## Ca2RuIrO6 (space group C2/m, No. 12)
r2SCAN meta-GGA results
formation energy: -1.98 eV/atom